Simulation summary

m-HfO2, Sc substitutional on Hf next to an Al substitutional on Hf (Sc_Hf–Al_Hf)
functional: hybrid DFT (HSE06)
μ_spin(q = -2): 0 μB

alpha-quartz SiO2 in P3221, S on O's site next to Sn on Si's site
functional: hybrid DFT (HSE06)
μ_spin(q = +1): 1 μB
μ_spin(q = 0): 0 μB

4H-SiC in P63mc, Ge on Si's site next to interstitial F
functional: hybrid DFT (HSE06)
μ_spin(q = +1): 0 μB
μ_spin(q = -1): 0 μB